With ωB97X-D3(BJ), we obtain for gaseous Si(iBu)Cl3⁻ (doublet, anion of: trichloro(isobutyl)silane) a zero-point vibrational energy (ZPVE) of 3.456 eV. Calculations on gaseous Sn(OH)(acac)⁺ (doublet, cation of: (acetylacetonato)(hydroxo)tin) with ωB97X-D3(BJ) yield a zero-point vibrational energy (ZPVE) of 3.380 eV. Calculations on gaseous ZnMe(hfac)⁺ (doublet, cation of: (hexafluoroacetylacetonato)(methyl)zinc) with ωB97X-D3(BJ) yield a zero-point vibrational energy (ZPVE) of 2.773 eV. With ωB97X-D3(BJ), we obtain for gaseous CF3CHFCHF2⁺ (doublet, cation of: 1,1,1,2,3,3-hexafluoropropane) a zero-point vibrational energy (ZPVE) of 1.525 eV. With ωB97X-D3(BJ), we obtain for gaseous S2⁺ (doublet, cation of: disulfur) a zero-point vibrational energy (ZPVE) of 0.056 eV and a harmonic frequency ωe of 908 cm-1. With ωB97X-D3(BJ), we obtain for gaseous CF3CH=CF2⁺ (doublet, cation of: 1,1,3,3,3-pentafluoropropene) a zero-point vibrational energy (ZPVE) of 1.143 eV. With ωB97X-D3(BJ), we obtain for gaseous BH2(OiPr)⁺ (doublet, cation of: isopropoxyborane) a zero-point vibrational energy (ZPVE) of 3.120 eV. Calculations on gaseous RuMeCl (name: chloro(methyl)ruthenium) with ωB97X-D3(BJ) (remark: a ground state's spin is unsure) yield a zero-point vibrational energy (ZPVE) of 0.955 eV and a maximum harmonic vibrational wavenumber of 3117 cm-1. With ωB97X-D3(BJ), we obtain for gaseous AuCl(PH3)⁻ (doublet, anion of: chloro(phosphine)gold) (remark: the ion may have a lower form) a zero-point vibrational energy (ZPVE) of 0.662 eV, a lowest harmonic frequency of 71 cm-1 and a maximum harmonic vibrational wavenumber of 2466 cm-1. Calculations on gaseous CMe⁺ (singlet, cation of: methylcarbon) with ωB97X-D3(BJ) yield a zero-point vibrational energy (ZPVE) of 0.894 eV, a lowest harmonic frequency of 301 cm-1 and a maximum harmonic vibrational wavenumber of 2962 cm-1. Calculations on gaseous SnH3(NH2)⁻ (doublet, anion of: amidotrihydridotin) with ωB97X-D3(BJ) (remark: the ion is at best metastable) yield a zero-point vibrational energy (ZPVE) of 1.121 eV, a lowest harmonic frequency of 76 cm-1 and a maximum harmonic vibrational wavenumber of 3527 cm-1. With ωB97X-D3(BJ), we obtain for gaseous P(SiH3)2 (name: bis(silyl)phosphorus) a zero-point vibrational energy (ZPVE) of 1.408 eV.